First-principles data

formula	case	theory	remark	result
freestanding (101)-oriented Hf₀.₅Zr₀.₅O₂ thin film 8 cation layers thick, cut from the ferroelectric orthorhombic Pca2_1 phase	polar axis c, Hf and Zr in alternate planes, with 1 × (O replaced by N on the positive face and O replaced by F on the negative face) per 37 Å² cell	HSE06 on r2SCAN+rVV10 geometries	not checked against measurements; the bare film is only metastable	energy change from the bare film (per pair of charges put on the faces, taking up HF and NH3 and giving off H2O, negative if favorable) -0.364 eV; ionization potential change ΔI compared with the bare slab (bulk valence band top to vacuum level, both faces averaged) 0.47 eV
freestanding (001)-oriented ZrO₂ thin film 8 cation layers thick, cut from the ferroelectric orthorhombic Pca2_1 phase	polar axis c, 1×2 cell, with 1 × (O²⁻ added on the positive face and O²⁻ taken off on the negative face) per 53 Å² cell	r2SCAN on r2SCAN+rVV10 geometries	not checked against measurements; rough, as the bare film leaves this phase	E(film with charges on its faces) − E(bare film), per charge pair 3.156 eV